At the r²SCAN+SOC level, CdPbSSe (R3m) shows a mh* (harmonic average over directions) of 0.668 mₑ.
According to r²SCAN, YInS3 (R3c, no. 161) (remark: doubtful) has a mh* (harmonic average over directions) of 1.216 mₑ.
According to r²SCAN, BaCaZnBi2 (Cmc2_1, no. 36) has a mh* (harmonic average over directions) of 0.197 mₑ.
At the PBEsol+SOC level, LuRhH6 (R-3m, no. 166) shows a mh* (harmonic average over directions) of 0.200 mₑ.